Crystal	Symmetry	Functional	Remark	Result
monoclinic Zr2MoSe3Te3	#8	PET-OMat-S (machine-learned potential)	not the ground state; doubtful: it includes the strain energy of another functional's geometry	formation energy from the elements -0.77 eV/atom
tetragonal Pt2Nb2Sr	#139	DFT-HSE06	-	mean atomic volume 21.5 Å3/atom